Computed values

crystal & case & theory & remark & shortest W_ads–Nb_surf bond distance [angstrom] & shortest F_ads–Nb_surf bond distance [angstrom] & largest change in W–F bond distance upon adsorption [angstrom] \\
\hline
WF$_6$ adsorbed on the clean Nb(110) surface & undissociated, 0.81 molecules/nm² & r2SCAN+rVV10 & partly dissociated, with a bond stretched by over 18%; at best metastable, as a reacted form is lower in r2SCAN+rVV10 & 2.78 & 2.12 & 0.429 \\